Simulation summary

According to GGA-PBEsol, Au₂Ga₂Se₃S [Cm, #8] has a theoretical band gap of 1.29 eV. According to HSE, CuAu-ordered GaAlN₂ has a theoretical band gap of 4.18 eV. According to HSE, HfTiCu [I4mm] (+3% uniaxial strain along [100]) has a theoretical band gap of 0.00 eV. According to v2-sregTM, B20 manganese monosilicide [P2₁3, #198] (+2.25% equibiaxial strain in (001)) has a theoretical band gap of 0.00 eV. Measurements on unstrained MnSi (P213) find a band gap of 0 eV (a metal, no gap). At the r2SCAN+SOC level, Zr₂AlIn [I4/mmm, #139] shows a theoretical band gap of 0.00 eV. According to GGA-PBEsol, Ga₂SbS₄ [I4/m, #87] (+1.6% equibiaxial strain in (001)) (remark: doubtful: a missing or small moment may come from starting with too little spin, or none) has a theoretical band gap of 0.00 eV. According to evGW0@r2SCAN, In₃AlSb₄ [Pm, #6] has a theoretical band gap of 0.79 eV. At the DSH+SOC level, Ca₂GaSbO₆ [I4/m, #87] shows a theoretical band gap of 5.51 eV.